Computed values

| crystal | symmetry | case | method | remark | result |
|---|---|---|---|---|---|
| rutile magnesium difluoride | - | Sc_Mg center | DD-RSH-CAM | less sure for a partly filled d or f shell; the host's gap may be too wide; this method missed its lab check | transition level above valence band (+1/0) 10.96 eV; transition level below conduction band (+1/0) 3.24 eV |
| tetragonal Al2BaGe2 | I4/mmm | r2SCAN-relaxed structure | LAK + Boltzmann transport with a constant mean free path | not checked against measurements | transverse orbital magnetoresistance Δρ/ρ (averaged over three axes, with field times mean free path at 100 T nm) 3.6 %; transverse orbital magnetoresistance Δρ/ρ (averaged over three axes, with field times mean free path at 1000 T nm) 92 %; longitudinal orbital magnetoresistance Δρ/ρ (averaged over three axes, with field times mean free path at 100 T nm) 0.74 %; longitudinal orbital magnetoresistance Δρ/ρ (averaged over three axes, with field times mean free path at 1000 T nm) 11 % |
| magnesia (MgO) | - | interstitial In (In_i) diffusion, path: the lowest for long-range travel, charge +1 | HSE06 | not checked against measurements | migration barrier 1.17 eV |
| the Co adatom on Si-terminated fluorite CoSi2(111) | - | ideal cut, lowest-energy termination | RPBE + transition-state theory with r²SCAN vibrations | the same calculation in r2SCAN missed its lab check on pure metals' adatoms; the vibrations may not be converged with the k-points; a lower form of the defect may exist; the vibrations' electronic state is unsure; this ideal face wouldn't be stable in equilibrium | log10 of the defect's own diffusion coefficient in cm²/s at 300 °C -15.3; log10 of the surface mass-transport diffusivity δD in cm³/s at 100 °C (stoichiometric crystal) -40.3; log10 of the surface mass-transport diffusivity δD in cm³/s at 300 °C (stoichiometric crystal) -30.2; log10 of the surface mass-transport diffusivity δD in cm³/s at 400 °C (stoichiometric crystal) -27.4 |
| Si–Hf pair (neutral atoms, isolated) | - | head-on approach along the lowest potential curve found, at the stated c.m. energy | scalar-relativistic PBE0 | not checked against measurements | distance of closest approach (at 300 eV) 0.790 Å; distance of closest approach (at 1000 eV) 0.558 Å; distance of closest approach (at 3000 eV) 0.3892 Å |
| MoH on Mo(110) | - | - | rev-vdW-DF2 | this method missed its lab check | formation energy (against Mo(s) and H2(g)) 0.58 eV |
| C–Mo pair (neutral atoms, isolated) | - | interaction energy as a fraction of the bare internuclear repulsion, lowest state identified | scalar-relativistic r²SCAN | not checked against measurements | screening function (1.5 Å apart) -0.00157 |
| addition channel of the gas-phase WOCl4 + HI reaction leading to W(OH)Cl4I | - | - | ωB97X-D3(BJ) | - | activation entropy at 298 K and 1 bar (from separated reactants, singlet path) -144.2 J/(mol K); zero-point contribution to the activation enthalpy (from separated reactants, singlet path) -1.1 kJ/mol |
| pristine RuAl(110) | - | N atom (bonded to 2 C and Ti, and to Ru of the surface; one of 2 alike) of intact adsorbed Ti(NMe2)4, areal coverage of 1.00 per square nanometer | r²SCAN ΔSCF on r²SCAN+rVV10 geometries | its lab check passed, but had no case like this | core-level N 1s binding energy (from the Fermi level, calibrated to one measured line) 398.50 eV |
| adsorbate-free W (110) facet | - | intact adsorbed HexSH, areal coverage of 0.88 per square nanometer | r²SCAN on r²SCAN+rVV10 geometries | at best metastable, as a reacted form is lower | work function with the adsorbate 3.87 eV |
| Cl⁻ formation from gaseous MgHCl by electron-induced ion-pair dissociation, leaving MgH⁺ | - | - | CCSD(T)//ωB97X-D3(BJ) | not checked against measurements | thermochemical threshold energy at 0 K 8.29 eV |
| gas-phase reaction Y(OtBu)3 + NH3 → Y(NH2)(OtBu)2 + tBuOH | - | - | r²SCAN-D4//PBE0-D3(BJ) | not checked against measurements; the saddle lies below the separated products; the reactants first form a complex; the barrier from the reactants' complex may be much higher | activation enthalpy at 298 K (one step, from separated reactants) -37.8 kJ/mol |
| NiCl2 + SiH4 → Ni(SiH3)Cl + HCl (silylation, gas phase) | - | - | ωB97X-D3(BJ) | - | Ni-Cl distance (reacting bond in the first reactant) 2.07 Å; Ni-Cl Mayer bond order (reacting bond in the first reactant) 1.15; Hirshfeld charge on the Ni in the first reactant 0.41 e; H-Si distance (reacting bond in the second reactant) 1.48 Å; H-Si Mayer bond order (reacting bond in the second reactant) 0.96 |
| the reaction Al(CH3)3I* → Al(CH3)3* + I* on Al/Sc-terminated Al3Sc(111) | - | - | harmonic transition-state theory on r²SCAN+rVV10//rev-vdW-DF2 | the same calculation in rev-vdW-DF2 missed its lab check on barriers; an adsorbate has partly split | log10 of the forward rate constant in s⁻¹ (200 °C) 11.1; log10 of the forward rate constant in s⁻¹ (300 °C) 11.2; log10 of the forward rate constant in s⁻¹ (400 °C) 11.3 |
| InGaZnO4 (amorphous, low density, 4.75 g/cm³) | - | O atom (bonded to 2 Ga and 1 Zn; 2.78 Å from the defect) at interstitial H (charge -1; as H on metal; nearest metals Ga at 1.6 Å, Zn at 2.1 Å, Ga at 3.2 Å, Zn at 3.4 Å and In at 3.7 Å) | HSE06 on r²SCAN geometries | such values missed their lab check; a learned potential made the glass; usually not the lowest form at this charge | quadrupole coupling C_Q of ¹⁷O 4.80 MHz |
| reaction Ru(dmbd)(CO)3* → Ru(CO)3* + dmbd* on Ru(0001) precovered with 7.5 O per nm² | - | 1.59 nm² cell, dmbd: 2,3-dimethylbutadiene | harmonic transition-state theory on optB88-vdW//rev-vdW-DF2 | the same calculation in rev-vdW-DF2 missed its lab check on clean surfaces' barriers; an adsorbed state may be short-lived; a lower path may have been missed; only an estimate, as no saddle converged; may be too fast, as any rise to the separated fragments isn't counted | log10 of the forward rate constant in s⁻¹ (200 °C) -0.6; log10 of the forward rate constant in s⁻¹ (300 °C) 2.2; log10 of the forward rate constant in s⁻¹ (400 °C) 4.2 |